DFT results

MS2 gives La2Ga2Te2SeS (Pm) (remark: doubtful: it includes the strain energy of another functional's geometry) a formation energy from the elements of -1.28 eV/atom. DFT-r2SCAN predicts that Ni3Co3Fe (P6_3/m) has a formation energy from the elements of -0.06 eV/atom. PET-OMat-S (machine-learned potential) gives Hg4CdSe3Te2 (Imm2) a formation energy from the elements of -0.24 eV/atom. DFT-HSE06 predicts that Bi3Cs3S3Te2Se (Cm) has a formation energy from the elements of -0.75 eV/atom. DFT (LDA) predicts that K6O2Se (P-31m) (remark: doubtful: it includes the strain energy of another functional's geometry) has a formation energy from the elements of -1.29 eV/atom. DFT (LDA) predicts that CuRu2NbTa2 (P4mm) (remark: doubtful: it includes the strain energy of another functional's geometry) has a formation energy from the elements of -0.09 eV/atom. DFT-PBEsol gives AlHf2C MAX phase (P6_3/mmc) a formation energy from the elements of -0.73 eV/atom. PET-OMAD-S (machine-learned potential) gives Al3Ga4Ba (P4/mmm) a formation energy from the elements of -0.22 eV/atom. TM gives HfGeSi2O8 (Cmm2) (remark: doubtful: it includes the strain energy of another functional's geometry) a formation energy from the elements of -2.64 eV/atom. mBEEF predicts that Ti2VSe6 (C2/m) (remark: doubtful: it includes the strain energy of another functional's geometry) has a formation energy from the elements of -0.99 eV/atom. PET-OMat-S (machine-learned potential) gives MoAs2 (C2/m) a formation energy from the elements of -0.24 eV/atom. r2SCAN+D3(BJ) gives Sc2O2ClBr (Pmm2) a formation energy from the elements of -3.25 eV/atom. DFT-r2SCAN predicts that Ga5NAs4 (Imm2) has a formation energy from the elements of -0.35 eV/atom. DFT-PBEsol predicts that Ni5CuSb2 (I4/mmm) has a formation energy from the elements of -0.13 eV/atom. PET-OMAD-S (machine-learned potential) predicts that Pb4Sn4Se2TeS5 (Immm) has a formation energy from the elements of -0.45 eV/atom. PET-MAD-S 1.6 (machine-learned potential) gives In3Hg2Ag3Te8 (P-4) a formation energy from the elements of -0.34 eV/atom. RPA@PBEsol gives PdNi4Fe3 (Cmmm) (remark: doubtful: it includes the strain energy of another functional's geometry) a formation energy from the elements of -0.08 eV/atom. DFT-HSE06 predicts that Ca2Al3Se6 (C2/m) has a formation energy from the elements of -1.23 eV/atom. DFT-HSE06 predicts that BiInMg (F-43m) (remark: doubtful: it includes the strain energy of another functional's geometry) has a formation energy from the elements of -0.12 eV/atom. DFT-HSE06 gives SnY4Te4 (C2/m) a formation energy from the elements of -1.53 eV/atom. DFT-PBEsol gives Al2CaSe2Te2 (Cccm) a formation energy from the elements of -0.95 eV/atom. r2SCAN+D3(BJ) predicts that a sheet of ScSiSe3 (R-3) (1 layer) has a formation energy from the elements of -1.16 eV/atom. DFT-PBEsol predicts that Ni6Fe3Mn (P2_1/m) has a formation energy from the elements of -0.04 eV/atom. PET-OMat-S (machine-learned potential) gives Pd4Lu (I4/m) a formation energy from the elements of -0.70 eV/atom. DFT-HSE06 predicts that Ag2Rh2CaSr3N2 (Fmmm) has a formation energy from the elements of -0.47 eV/atom. MACE-MPA-0 (machine-learned potential) gives a sheet of Pt3Se4Te2 (Cm) (1 layer) (remark: doubtful: it includes the strain energy of another functional's geometry) a formation energy from the elements of -0.35 eV/atom. MACE-MPA-0 (machine-learned potential) predicts that Fe8Si7Ge (R3) has a formation energy from the elements of -0.45 eV/atom. r2SCAN+rVV10 predicts that a sheet of Hf2TaSe6 (R-3) (1 layer) has a formation energy from the elements of -1.22 eV/atom. rVV10 gives TiZrHf2Se8 (C2/m) a formation energy from the elements of -1.22 eV/atom. DFT-PBEsol predicts that YMg5Ba4 (P4/mmm) has a formation energy from the elements of -0.06 eV/atom.